Calculated properties

| Compound | Space group | System | Functional | Remark | Result |
|---|---|---|---|---|---|
| silver tantalate (AgTaO3) | R-3c | neutral Ag vacancy, supercell size: 40 atoms | DFT (PBEsol) | doubtful: the moment doesn't fit the electron count, so bands are partly filled on this k-mesh | total spin magnetic moment of the cell 0.524 μB; largest local magnetic moment (spin contribution) 0.050 μB |
| NaPbIrH6 | F-43m | Ir-site Ni, 1/4 substitution | AM05 | doubtful | total spin magnetic moment of the cell 0.407 μB; largest local magnetic moment (spin contribution) 0.122 μB |
| yttrium iodide (YI3) | - | neutral I vacancy (2-fold site) in a sheet, supercell size: 32 atoms | DFT (r2SCAN) | - | total spin magnetic moment of the cell 1 μB; largest local magnetic moment (spin contribution) 0.160 μB |
| Ni2CuIn2 | P-3m1 | Cu-site Co, 1/6 substitution | HISS | doubtful | total spin magnetic moment of the cell 2.382 μB |
| Ga2AlBP4 | P3m1 | neutral Ga vacancy (site 1 of 2), 32-atom cell | DFT (r2SCAN) | doubtful: the moment doesn't fit the electron count, so bands are partly filled on this k-mesh | total spin magnetic moment of the cell 1.172 μB; largest local magnetic moment (spin contribution) 0.424 μB |
| plutonium(III) oxysulfide (Pu2O2S) | P-3m1 | S-site N, 1/6 substitution | DFT (r2SCAN) | - | total spin magnetic moment of the cell 59 μB; largest local magnetic moment (spin contribution) 4.900 μB |
| VNb4O12 | P1 | Nb-site Mo (site 2 of 4), 1/8 substitution | DFT (r2SCAN) | doubtful: the cell isn't fully relaxed | total spin magnetic moment of the cell 3 μB; largest local magnetic moment (spin contribution) 1.191 μB |
| Hg3S2F2 | I213 | F-site O, 25% O doping | PBEsol+D3 | - | total spin magnetic moment of the cell 1 μB; largest local magnetic moment (spin contribution) 0.568 μB |
| ZnTiSiO5 | Cc | Si-site Bi, 1/4 substitution | TASK | - | total spin magnetic moment of the cell 1 μB; largest local magnetic moment (spin contribution) 0.209 μB |
| SrHgO2 | R-3m | Hg-site Bi, 1/7 substitution | DFT (PBEsol) | - | total spin magnetic moment of the cell 0.999 μB; largest local magnetic moment (spin contribution) 0.252 μB |
| ZrSn2Se6 | P-3m1 | Se-site P (site 3 of 3), 1/24 substitution | HSE06+D3(BJ) | doubtful | total spin magnetic moment of the cell 1 μB |
| double perovskite Ca2FeSbO6 | - | neutral He at an interstitial site, supercell size: 40 atoms | DFT (PBEsol) | not the ground state | total spin magnetic moment of the cell 20 μB; largest local magnetic moment (spin contribution) 3.881 μB |
| ThP2S6 | P42/m | neutral P vacancy, supercell size: 36 atoms | r2SCAN+D3(BJ)-ATM | - | total spin magnetic moment of the cell 1 μB; largest local magnetic moment (spin contribution) 0.244 μB |
| cubic magnesium germanide | - | Mg-site Ga, 1/32 substitution | DFT (r2SCAN) | doubtful | total spin magnetic moment of the cell 0.019 μB; largest local magnetic moment (spin contribution) 0.000 μB |
| chalcostibite copper antimony disulfide | - | Sb-site Mn, 1/8 substitution | DFT (r2SCAN) | - | total spin magnetic moment of the cell 4 μB; largest local magnetic moment (spin contribution) 4.200 μB |
| Mn2Ta2O7 | C2/m | Ta-site vanadium, 1/6 substitution | DFT (r2SCAN) | not the ground state | total spin magnetic moment of the cell 30 μB; largest local magnetic moment (spin contribution) 4.293 μB |
| TiSnS4 | P-3m1 | Ti-site Al, 12.5% Al doping | HSE12s | doubtful | total spin magnetic moment of the cell 0.500 μB; largest local magnetic moment (spin contribution) 0.083 μB |
| Nb3V2N5 | P-6m2 | neutral vanadium vacancy, supercell size: 40 atoms | HSEsol | doubtful | total spin magnetic moment of the cell 1.25 μB; largest local magnetic moment (spin contribution) 0.966 μB |
| CsAgTeS3 | P21/c | Sb substituting for S (site 3 of 3), 1 in 12 | DFT (PBEsol) | doubtful | total spin magnetic moment of the cell 0.127 μB; largest local magnetic moment (spin contribution) 0.034 μB |
| ZnGa2S4 | P-42m | Au substituting for Zn, 1 in 4 | DFT (PBEsol) | doubtful: the moment doesn't fit the electron count, so bands are partly filled on this k-mesh | total spin magnetic moment of the cell 0.555 μB; largest local magnetic moment (spin contribution) 0.109 μB |
| Ba2LaNbO6 | C2/m | Nb-site Ni, 1/4 substitution | r2SCAN+rVV10 | - | total spin magnetic moment of the cell 1 μB; largest local magnetic moment (spin contribution) 0.299 μB |
| Sn3Si3N8 | P-6 | Si-site Bi, 1/6 substitution | DFT (LDA) | doubtful | total spin magnetic moment of the cell 0.311 μB; largest local magnetic moment (spin contribution) 0.040 μB |
| gadolinium titanate pyrochlore | - | Ti-site Sc, 1/8 substitution | hybrid DFT (HSE06) | - | total spin magnetic moment of the cell 55 μB; largest local magnetic moment (spin contribution) 6.840 μB |
| double perovskite NaLa2RuO6 | - | Na-site Mg, 1/4 substitution | DFT (PBEsol) | not the ground state | total spin magnetic moment of the cell 11 μB; largest local magnetic moment (spin contribution) 1.524 μB |